DFT results

Formula & Space group & Case & Method & Remark & Result & measured \\
\hline
MgSnSi2O6 & R3 & sheet, 3 layers & HSE06+D3 & doubtful & electron affinity 0.72 eV & - \\
HfRh6Ge3P & P-6m2 & neutral Rh vacancy (11-fold site), 33-atom cell & r²SCAN & - & density of states within about 0.4 eV of the Fermi level 0.423 states/eV per atom & - \\
In$_{3}$SbSe$_{2}$ & I4/mmm & neutral In on the Sb site (InSb), 30-atom simulation cell & r2SCAN+SOC & - & density of states within about 0.4 eV of the Fermi level 0.297 states/eV per atom & - \\
Cs2NiCl5 & I4mm & neutral Cl vacancy (site 2 of 2), 32-atom cell, from the pure elements & SevenNet-l3i5 (machine-learned potential) & - & formation energy 0.05 eV & - \\
LaYNiCu & F$\bar{4}$3m & - & HSE & - & calculated band gap 0.00 eV & - \\
CdHg2Se2Te & Cm & S substituting for Te, 1 in 6 & GGA-PBEsol & doubtful: it includes the strain energy of another functional's geometry & substitution energy -0.23 eV & - \\
In$_{2}$PBi(110) surface & I$\bar{4}$2d & 4.5-Å-thick slab & HSE & - & calculated band gap 1.89 eV & - \\
Sc$_{2}$TiSnN & P4/mmm & In on the Sc site (InSc), substitution level 1/12 & PET-OMat-S (machine-learned potential) & - & substitution energy 3.02 eV & - \\
RuCu$_{3}$Al$_{8}$ & Pm$\bar{3}$m & Si on the Al site (SiAl), substitution level 1/32 & GGA-PBEsol & - & substitution energy 0.00 eV & - \\
Sc$_{2}$AsSb & R$\bar{3}$m & - & PET-OMat-S (machine-learned potential) & - & formation energy -1.14 eV/atom & - \\
3R-Lu$_{2}$CCl$_{2}$ & - & isolated sheet, 2L & HSE06+D3 & - & ionization energy 6.22 eV & - \\
SrPd$_{2}$Ge$_{2}$(100) surface & I4/mmm & 4.4-Å-thick slab & r2SCAN+rVV10 & - & calculated band gap 0.00 eV & bulk SrPd2Ge2 (ThCr2Si2 type, I4/mmm): band gap = 0 eV (a metal, no gap) \\
vanadium diselenide & Cmce & isolated sheet, 1L nanosheet & r2SCAN+D3(BJ) & - & net magnetic moment 0.33 μB/atom & - \\
Al$_{5}$NP$_{3}$As(100) surface & Imm2 & 3.8-Å-thick slab & LDA & doubtful: it includes the strain energy of another functional's geometry & surface energy 0.93 J/m2 & - \\
InGaAs$_{2}$ & Cmmm & - & r²SCAN & - & elastic Debye temperature 245.2 K & - \\
Hf3ZrCN2 & R3m & (11-20) surface, 8.0 Å film & r²SCAN & - & surface energy 2.61 J/m2 & - \\
Ti3Ir2Ge3 & P-62m & (10-10) surface, 6.1 Å film & GGA-PBEsol & - & work function 4.54 eV & - \\
V$_{2}$NiPt$_{3}$Si$_{6}$ & Fmm2 & - & optPBE-vdW & doubtful: it includes the strain energy of another functional's geometry & energy of mixing from VNi2Si3 and VPt2Si3 in the P-4m2 structure 7.912 meV/atom & - \\
Ti$_{3}$PtSi$_{4}$ & Pm & neutral Ti on the Pt site (TiPt), 32-atom simulation cell & PBEsol+DMFT & - & largest lasting moment of a d shell in the paramagnet 0.143 μB; largest instantaneous moment of a d shell 1.649 μB & - \\
Mg4Pd3 & R-3 & Ag substituting for Pd, 1 in 12 & r2SCAN+rVV10+SOC & doubtful & density of states within about 0.4 eV of the Fermi level 0.359 states/eV per atom & - \\
TlCuHfS3 & Cmcm & P substituting for S (3-fold site), 1 in 18 & r²SCAN & - & lattice constant a 3.687 Å; lattice constant b 14.35 Å; lattice constant c 9.772 Å; mean distance from the doped site to its 3 nearest neighbours 2.476 Å; change in volume per atom 0.378 % & - \\
Cu$_{4}$Si$_{2}$Te$_{5}$Se & P1 & - & HSE & - & mean distance from Te to its 4 nearest neighbours 2.561 Å & - \\
RhPt$_{3}$In & - & slab model of the (001) surface, ~8 Å thick ({110} of the parent tetragonal lattice), outermost In replaced by Ga & GGA-PBEsol & - & density of states within about 0.2 eV of the Fermi level 1.140 states/eV per atom & - \\
Mg9InSn2 & P4/mmm & Zn substituting for In, 1 in 4 & HSE & doubtful: it includes the strain energy of another functional's geometry & substitution energy 0.43 eV & - \\